Computed values

We ran HSE06 on Sc4SnTe3 (Pm-3m, No. 221) and found that its density of states within about 0.2 eV of the Fermi energy is 0.313 states/eV per atom.
We ran PBEsol on RuAl3 (P6_3/mmc, No. 194) (-1% (11-20) biaxial strain) and found that its density of states within about 0.2 eV of the Fermi energy is 0.268 states/eV per atom, its ΔE vs. the undeformed cell is 2.844 meV atom⁻¹ and its average in-plane normal stress (+ tensile, − compressive) is -2.971 GPa.
We ran MS-PBEl on La3Cd2Sn2 (Immm) and found that its density of states within about 0.2 eV of the Fermi energy is 0.848 states/eV per atom.
When Sc5Bi4S (I4/mmm, No. 139) is calculated with r²SCAN, the density of states within about 0.2 eV of the Fermi energy is 0.279 states/eV per atom, the arithmetic mean of the Voigt and Reuss shear moduli is 39.38 GPa, the E_VRH is 98.62 GPa, the elastic stiffness constant C11 is 113.3 GPa, the elastic stiffness constant C12 is 58.30 GPa and the elastic stiffness constant C13 is 26.98 GPa.
When Co7PdNi2 (P3m1) is calculated with r²SCAN, the density of states within about 0.2 eV of the Fermi energy is 0.714 states/eV per atom, the spin polarisation in the vicinity of the Fermi level is -62.15 % and the maximum local spin moment is 1.966 μB.
When Ca2TiS2Se2 (I4/mmm) is calculated with r²SCAN, the density of states within about 0.2 eV of the Fermi energy is 0.158 states/eV per atom.
We ran PBEsol on Rb2Sc2As2S (I4/mmm, No. 139) and found that its density of states within about 0.2 eV of the Fermi energy is 0.315 states/eV per atom.
When ordered Hf0.5Zr0.5Fe2 (F-43m, No. 216) is calculated with LAK, the density of states within about 0.2 eV of the Fermi energy is 0.509 states/eV per atom, the spin polarisation in the vicinity of the Fermi level is 16.19 % and the maximum local spin moment is 2.613 μB.
When Pt2In3 (P-3m1, No. 164) is calculated with vdW-DF-cx, the density of states within about 0.2 eV of the Fermi energy is 0.258 states/eV per atom.
We ran r²SCAN on MgNi2 (Fd-3m, No. 227) and found that its density of states within about 0.2 eV of the Fermi energy is 0.921 states/eV per atom, its arithmetic mean of the Voigt and Reuss shear moduli is 71.51 GPa, its E_VRH is 183.2 GPa, its elastic stiffness constant C11 is 214.8 GPa, its elastic stiffness constant C12 is 101.4 GPa and its elastic stiffness constant C44 is 83.51 GPa.
When Al3NbMo4 (P4/mmm, No. 123) (-1% (100) biaxial strain) is calculated with mTASK, the density of states within about 0.2 eV of the Fermi energy is 0.503 states/eV per atom.
When KU2S6 (Immm, No. 71) is calculated with r²SCAN (remark: doubtful: this method may have relaxed the cell to another structure than the given one), the density of states within about 0.2 eV of the Fermi energy is 0.478 states/eV per atom, the spin polarisation in the vicinity of the Fermi level is 99.98 % and the maximum local spin moment is 2.449 μB.
When Na6CdSn2 (C2/m) (-3% biaxial strain in the (100) plane) is calculated with LAK, the density of states within about 0.2 eV of the Fermi energy is 0.114 states/eV per atom.
We ran LDA on ordered CaAuAs0.5Sb0.5 (P3m1, No. 156) (+1% (0001) biaxial strain) and found that its density of states within about 0.2 eV of the Fermi energy is 0.101 states/eV per atom.
When MnPtPd2 (P4/mmm, No. 123) is calculated with HSE03, the density of states within about 0.2 eV of the Fermi energy is 0.515 states/eV per atom, the spin polarisation in the vicinity of the Fermi level is -36.57 % and the maximum local spin moment is 4.333 μB.
When WV2S4Se2 (P3m1, No. 156) is calculated with HSE06+D3(BJ), the density of states within about 0.2 eV of the Fermi energy is 0.050 states/eV per atom, the spin polarisation in the vicinity of the Fermi level is 19.98 % and the maximum local spin moment is 1.177 μB.